crystal; case; theory; remark; stable charge q for E_V ≤ E_F ≤ E_C of Si [e]
regular Si-Si bond site in the near-interface region of Si(001) with a nitrided SiO2 dielectric; 1.1 Å into the Si from interface 2, at a site bonded to 1 O + 3 Si; HSE06; "one site in one model; shallow levels aren't counted"; 0.00